First-principles data

Within r²SCAN+D3(BJ), HfTi2VSe8 (P2/m, no. 10) is found to have a mean spacing of neighbouring layers of 6.053 Å.
Within PET-OMat-S (machine-learned potential), Mg4Ir2GeSi (P-6m2) (remark: without LO-TO splitting) is found to have a highest phonon wavenumber at q = 0 (without LO–TO splitting) of 331 cm⁻¹.
A neutral Pd-on-Te antisite defect (Pd_Te) (4-fold site) in Pd3Te8 (R-3, no. 148) (cell size N_atoms = 33) was studied in r²SCAN, where its D(E) averaged from about 0.4 eV below to about 0.4 eV above EF equals 0.530 states/eV per atom.
Within MACE-MPA-0 (machine-learned potential), zirconium ditelluride (ZrTe2) (C2/m, no. 12) is found to have a Voigt–Reuss–Hill shear modulus of 30.51 GPa, a Hill-averaged Young's modulus of 78.03 GPa, a ν (Hill average) of 0.279, an aggregate compressional wave velocity VP of 3.714 km s⁻¹, a transverse sound velocity vt of the polycrystalline aggregate of 2.056 km s⁻¹ and a Debye temperature from elastic constants of 228.5 K.
BaSr2CaSb2O (I4mm, no. 107) was studied in MACE-MPA-0 (machine-learned potential), where its Debye temperature from elastic constants equals 227.8 K.
Within PBEsol, ScZr5Rh6 (Cmmm, no. 65) is found to have a D(E) averaged from about 0.4 eV below to about 0.4 eV above EF of 0.892 states/eV per atom.
A neutral Ba vacancy defect (Vac_Ba) (9-fold site) in Ba3InSe4Cl (I4/mcm, no. 140) (36-atom simulation cell, with respect to the elemental phases) was studied in PET-OMat-S (machine-learned potential), where its E_form equals 5.50 eV.
A sheet of InSb3S2Te4 (P1) (1 layer) was studied in r²SCAN+D3(BJ), where its conduction-band effective mass equals 0.46 m_e.
Within LDA, the (110) surface of VRuCoGa (F-43m) (6.2 Å film) is found to have an E_vac − EF of 5.02 eV.
Within vdW-DF2, LaTiSi (P4/nmm, no. 129) is found to have a D(E) averaged from about 0.4 eV below to about 0.4 eV above EF of 1.252 states/eV per atom.
Within HSE06, As at the Se position (As_Se) (3-fold site) in GaSeS (P1, no. 1) (25% As-doped) is found to have a computed largest spacing between adjacent energy levels near the Fermi level of 0.979 eV and a computed gap between the highest occupied and lowest unoccupied levels of 0.000 eV.
Zn at the Au position (Zn_Au) in L12 AuCu3 (1/8 substitution) was studied in r²SCAN, where its a-axis lattice constant equals 3.725 Å, its avg. dopant–NN distance (12 neighbors) equals 2.590 Å and its volume change per atom equals -0.936 %.
A neutral Al-on-Ni antisite defect (Al_Ni) (next to 6 Al and 3 Hf) in YHfNi2Al4 (Amm2, no. 38) (32-atom simulation cell, with respect to the elemental phases) was studied in GAM (remark: doubtful: it includes the strain energy of another functional's geometry), where its E_form equals 1.24 eV.
Within PBEsol, Cd5ZnSe2Te4 (P3m1) is found to have a computed largest spacing between adjacent energy levels near the Fermi level of 0.261 eV and a computed gap between the highest occupied and lowest unoccupied levels of 0.261 eV.
Within rMS-RPBEl, a (101) film of FeAu4 (about 8 Å thick ({551} on the underlying cubic axes), with Hg for the outermost Au) is found to have a net spin moment of 0.64 μB per atom.
Within r²SCAN, the Fe5Ir(101) surface (P4/mmm, no. 123) (8.0 Å thick film) is found to have a nearest-neighbor distance averaged over all atoms of 2.468 Å, a distance between the top and bottom atomic planes of the slab of 7.191 Å and a smallest interatomic separation of 2.388 Å.
Within PBEsol, TlIn4I5 (Immm) is found to have a bulk elastic modulus of 18 GPa.
Within PET-MAD-S 1.6 (machine-learned potential), the Rb2CaCl2I2(100) surface (I4/mmm, no. 139) (8.0 Å thick film) is found to have a specific surface energy of 0.22 J m⁻².
Within PBEsol, As at the Ge position (As_Ge) in Fe4GaGe3 (R3, no. 146) (1/12 substitution) is found to have an a-axis lattice constant of 6.480 Å, a unit cell dimension c of 8.066 Å, an avg. dopant–NN distance (13 neighbors) of 2.649 Å and a volume change per atom of -0.153 %.
Ca at the Mg position (Ca_Mg) in Mg2AuAg (Fm-3m, no. 225) (1/16 substitution) was studied in r²SCAN+SOC (remark: doubtful: it includes the strain energy of another functional's geometry), where its ΔE_sub equals 0.18 eV.
Within SevenNet-0 (machine-learned potential), ZrTiNbN3 (C2/c, no. 15) is found to have an E_form of -1.48 eV/atom.
HfSnGe2O8 (Imm2) was studied in rev-vdW-DF2, where its computed largest spacing between adjacent energy levels near the Fermi level equals 1.581 eV and its computed gap between the highest occupied and lowest unoccupied levels equals 1.581 eV.
A (11-20)-oriented film of SrRh2Zn (film thickness ~11 Å, plane indexed on the ordered lattice, Co replacing the outermost Rh atoms) was studied in HSE06, where its D(E) averaged from about 0.2 eV below to about 0.2 eV above EF equals 0.290 states/eV per atom, its near-EF spin polarization equals -5.55 % and its highest spin magnetic moment among all atomic sites equals 1.970 μ_B.
A neutral He interstitial in ZnIn2GeO6 (R3) (40-atom cell) was studied in r²SCAN, where its max. displacement of host atoms equals 0.171 Å.
A (10-10) film of ScPtSn (about 8 Å thick, with Ni for the outermost Pt) was studied in PBEsol, where its D(E) averaged from about 0.2 eV below to about 0.2 eV above EF equals 0.936 states/eV per atom.
Pt2Si (I4/mmm) was studied in HSEsol, where its computed electronic band gap equals 0.00 eV.
Mg3ZnGa2P2N8 (P1) was studied in PET-OMAD-S+D3(BJ) (machine-learned potential), where its transverse sound velocity vt of the polycrystalline aggregate equals 4.439 km s⁻¹ and its Debye temperature from elastic constants equals 668.9 K.
Within PBEsol, the In2Al2NP3(11-20) surface (P3m1, no. 156) (5.8 Å thick film) is found to have a computed electronic band gap of 1.08 eV.
Within SG4, the BaSr2Mg2In2(11-20) surface (R-3m, no. 166) (10.4 Å thick film) is found to have a D(E) averaged from about 0.2 eV below to about 0.2 eV above EF of 0.740 states/eV per atom.
Zn at the Al position (Zn_Al) in GaAlPAs (Pmm2, no. 25) (1/8 substitution) was studied in r²SCAN (remark: doubtful), where its ΔE_sub equals 1.37 eV.
Within r²SCAN+D3(BJ)-ATM, Si at the Al position (Si_Al) (site 1 of 4) in Al7P6As (Imm2, no. 44) (1/14 substitution) (remark: doubtful) is found to have a net spin magnetisation per cell of 0.297 μ_B and a highest spin magnetic moment among all atomic sites of 0.016 μ_B.
Cd at the Al position (Cd_Al) (site 1 of 2) in AgCu15Al4 (P4/mmm, no. 123) (12.5% Cd-doped) was studied in r²SCAN, where its a-axis lattice constant equals 3.698 Å, its unit cell dimension c equals 18.14 Å, its avg. dopant–NN distance (12 neighbors) equals 2.641 Å and its volume change per atom equals 1.193 %.